Simulation summary

Calculations on tetragonal Rb3Nb(O2)4 [I-42m, No. 121] with DFT (r2SCAN) yield a high-frequency dielectric constant of 2.67, a lowest zone-centre optical mode frequency of 42 cm⁻¹, a top of the phonon spectrum at Γ with the LO–TO correction applied of 910 cm⁻¹ and an average polar-mode frequency ⟨ω⟩ of 62 cm⁻¹.